DFT results

Formula	Symmetry	Case	Method	Result
GaFe₅	Cmmm, No. 65	biaxially strained by -1.6% in the (001) plane	PBEsol+DMFT	largest long-lived d-shell local moment in the paramagnetic state 2.158 μ_B; maximum equal-time d-shell moment 2.526 μ_B
Co₂FeSb	I4/mmm, No. 139	biaxially strained by -0.5% in the (001) plane	PBEsol+DMFT	largest long-lived d-shell local moment in the paramagnetic state 2.379 μ_B; maximum equal-time d-shell moment 2.608 μ_B
TaNbW2	P2/m	-	PBEsol+DMFT	largest long-lived d-shell local moment in the paramagnetic state 0.103 μ_B; maximum equal-time d-shell moment 1.707 μ_B; effective mass enhancement 1.024
NiInF₆	R3̄, No. 148	ε = +3% along [0001], all other strain components zero	PBEsol+DMFT	largest long-lived d-shell local moment in the paramagnetic state 2.816 μ_B; maximum equal-time d-shell moment 2.845 μ_B
Rh3Sb	I4/mmm	-	PBEsol+DMFT	largest long-lived d-shell local moment in the paramagnetic state 0.262 μ_B; maximum equal-time d-shell moment 1.240 μ_B; effective mass enhancement 1.279
GaNi₂Co	P4/mmm, No. 123	-	PBEsol+DMFT	largest long-lived d-shell local moment in the paramagnetic state 1.157 μ_B; maximum equal-time d-shell moment 1.664 μ_B; effective mass enhancement 2.999
Ti2CN	P63/mmc	-	PBEsol+DMFT	largest long-lived d-shell local moment in the paramagnetic state 0.072 μ_B; maximum equal-time d-shell moment 1.469 μ_B; effective mass enhancement 1.119
MoBr₃	C2/m, No. 12	at the lattice parameters of MoCl₃	PBEsol+DMFT	largest long-lived d-shell local moment in the paramagnetic state 1.719 μ_B; maximum equal-time d-shell moment 2.256 μ_B